DFT results

Calculations on Hg4PbTe5 [Imm2] with HSE06 yield a formation energy from the elements of -0.26 eV per atom. Calculations on scandium(III) selenide (Sc2Se3) [R-3m] with optPBE-vdW yield a formation energy from the elements of -1.71 eV per atom. Calculations on AgSbSn2 [P4/mmm] with HSE06 yield a formation energy from the elements of 0.19 eV per atom. With GAM, we obtain for GaHf2N [P63/mmc] a formation energy from the elements of -0.81 eV per atom. With LDA, we obtain for Cd2Ag3 [Immm] a formation energy from the elements of -0.07 eV per atom. Calculations on ordered MgSi0.75Ge0.25N2 [P1] with r2SCAN yield a formation energy from the elements of -1.21 eV per atom. Calculations on Ta2Zr2C3Si [Imm2] with r2SCAN yield a formation energy from the elements of -0.50 eV per atom. With PBEsol, we obtain for MgRb2C2O6 [R-3m] a formation energy from the elements of -1.96 eV per atom. Calculations on In7P6As [R3m] with r2SCAN yield a formation energy from the elements of -0.38 eV per atom. Calculations on Hf6PtAl2 [P-62m] with HSE06 yield a formation energy from the elements of -0.53 eV per atom. Calculations on sodium yttrium sulfide (NaYS2) [I41/amd] with r2SCAN yield a formation energy from the elements of -2.14 eV per atom. With OFR2, we obtain for CuZn2Al [Pmm2] a formation energy from the elements of -0.04 eV per atom. Calculations on GaIn2N2As [P3m1] with SCAN (remark: doubtful: it includes the strain energy of another functional's geometry) yield a formation energy from the elements of -0.12 eV per atom. With r2SCAN, we obtain for AuNaTe [P63mc] a formation energy from the elements of -0.62 eV per atom. Calculations on ZnBeGe2N4 [I-4] with PBEsol yield a formation energy from the elements of -0.49 eV per atom. With optB88-vdW, we obtain for NiAlW2 [Pmm2] a formation energy from the elements of 0.07 eV per atom.